Calculated properties

With r2SCAN, we obtain for Sr3Pt2Si2 (Immm) an ε_2^inter(0.5 eV) of 54, an ε_2^inter(0.75 eV) of 45, an ε_2^inter(1 eV) of 28, an ε_2^inter(1.25 eV) of 21, an ε_2^inter(1.5 eV) of 14 and an ε_2^inter(2 eV) of 11.
With r2SCAN, we obtain for Sc2HfAg (P4/mmm) an ε_2^inter(3 eV) of 11 and an ε_2^inter(5 eV) of 5.1.